Formula, Space group, Theory, Result
monoclinic BiH4Cl, P21/m, r2SCAN+rVV10, hole density-of-states effective mass 1.5 m0; Nv at room temperature 4.5e+19 cm⁻³; valence-band separation Ev1 − Ev2 0.10 eV
triclinic C22H34MnN6O12, P-1, r2SCAN+rVV10, hole density-of-states effective mass 7.9 m0; Nv at room temperature 5.6e+20 cm⁻³; energy separation to the next valence band of the same spin 0.34 eV; ΔE to VB top of opposite spin 1.72 eV
triclinic PdAuF6 (palladium gold fluoride), P-1, DFT-r2SCAN, hole density-of-states effective mass 4.7 m0; Nv at room temperature 2.5e+20 cm⁻³; energy separation to the next valence band of the same spin 0.20 eV
triclinic Cu2C4N2H3SCl, P-1, r2SCAN+rVV10, hole density-of-states effective mass 8.3 m0; Nv at room temperature 6e+20 cm⁻³; valence-band separation Ev1 − Ev2 0.01 eV
triclinic LiMnCl4 (lithium manganese chloride), P-1, r2SCAN+U+rVV10, hole density-of-states effective mass 7.0 m0; Nv at room temperature 4.7e+20 cm⁻³; energy separation to the next valence band of the same spin 0.08 eV
monoclinic Pb2CdO2BrCl, Cm, r2SCAN+rVV10, hole density-of-states effective mass 1.3 m0; Nv at room temperature 3.8e+19 cm⁻³; valence-band separation Ev1 − Ev2 0.69 eV
monoclinic LiPtCl4 (lithium platinum chloride), C2/c, r2SCAN+rVV10, hole density-of-states effective mass 12 m0; Nv at room temperature 9.9e+20 cm⁻³; energy separation to the next valence band of the same spin 0.00 eV
monoclinic Pb2HgO2I2, C2/m, r2SCAN+rVV10, hole density-of-states effective mass 2.9 m0; Nv at room temperature 1.3e+20 cm⁻³; valence-band separation Ev1 − Ev2 0.06 eV
monoclinic PdS2 (palladium sulfide), P21/c, r2SCAN+rVV10, hole density-of-states effective mass 2.0 m0; Nv at room temperature 7.2e+19 cm⁻³; valence-band separation Ev1 − Ev2 0.89 eV
monoclinic KPI4, C2, r2SCAN+rVV10, hole density-of-states effective mass 5.0 m0; Nv at room temperature 2.8e+20 cm⁻³; valence-band separation Ev1 − Ev2 0.24 eV
monoclinic C12H12O6P2Pb, C2/c, r2SCAN+rVV10, hole density-of-states effective mass 13 m0; Nv at room temperature 1.1e+21 cm⁻³; valence-band separation Ev1 − Ev2 0.00 eV
monoclinic LiHCl2, Cm, r2SCAN+rVV10, hole density-of-states effective mass 2.8 m0; Nv at room temperature 1.2e+20 cm⁻³; valence-band separation Ev1 − Ev2 0.06 eV
monoclinic BiCmBr6, C2, r2SCAN+rVV10, hole density-of-states effective mass 3.7 m0; Nv at room temperature 1.8e+20 cm⁻³; energy separation to the next valence band of the same spin 0.03 eV; ΔE to VB top of opposite spin 0.10 eV
monoclinic Cd(XeF2)(BF4)2, P21/c, r2SCAN+rVV10, hole density-of-states effective mass 9.7 m0; Nv at room temperature 7.6e+20 cm⁻³; valence-band separation Ev1 − Ev2 0.00 eV
orthorhombic VSe2 (vanadium selenide), Fmm2, r2SCAN+rVV10, hole density-of-states effective mass 1.9 m0; Nv at room temperature 6.6e+19 cm⁻³; energy separation to the next valence band of the same spin 0.38 eV
gibbsite Al(OH)3, P21/c, r2SCAN+rVV10, hole density-of-states effective mass 17 m0; Nv at room temperature 1.7e+21 cm⁻³; valence-band separation Ev1 − Ev2 0.00 eV
PbS, Cmcm, r2SCAN+rVV10, hole density-of-states effective mass 0.61 m0; Nv at room temperature 1.2e+19 cm⁻³; valence-band separation Ev1 − Ev2 0.54 eV
monoclinic LiPbVO4 (lithium lead vanadium oxide), P21/m, r2SCAN+rVV10, hole density-of-states effective mass 7.4 m0; Nv at room temperature 5.1e+20 cm⁻³; valence-band separation Ev1 − Ev2 0.14 eV
orthorhombic PbCN2, Pnma, r2SCAN+rVV10, hole density-of-states effective mass 4.8 m0; Nv at room temperature 2.6e+20 cm⁻³; valence-band separation Ev1 − Ev2 0.00 eV
orthorhombic CaAu2SiTe4, I222, r2SCAN+rVV10, hole density-of-states effective mass 1.2 m0; Nv at room temperature 3.2e+19 cm⁻³; valence-band separation Ev1 − Ev2 0.29 eV
monoclinic GdErCl6 (gadolinium erbium chloride), C2, r2SCAN+rVV10, hole density-of-states effective mass 1.5 m0; Nv at room temperature 4.6e+19 cm⁻³; energy separation to the next valence band of the same spin 0.19 eV; ΔE to VB top of opposite spin 0.13 eV
triclinic KScGe2Cl8, P-1, r2SCAN+rVV10, hole density-of-states effective mass 3.8 m0; Nv at room temperature 1.9e+20 cm⁻³; valence-band separation Ev1 − Ev2 0.19 eV
orthorhombic GaCrSe3 (gallium chromium selenide), Cmc21, r2SCAN+rVV10, hole density-of-states effective mass 1.1 m0; Nv at room temperature 2.9e+19 cm⁻³; energy separation to the next valence band of the same spin 0.04 eV
monoclinic MnV5Cl12 (manganese vanadium chloride), C2/m, r2SCAN+U+rVV10, hole density-of-states effective mass 4.3 m0; Nv at room temperature 2.2e+20 cm⁻³; energy separation to the next valence band of the same spin 0.03 eV